Calculated properties

r²SCAN gives orthorhombic Mg6AgZn5 intermetallic (Cmmm) a mean Bader basin volume (Mg) of 6.4 Å³, a mean Bader basin volume (Ag) of 31.0 Å³ and a mean Bader basin volume (Zn) of 28.1 Å³.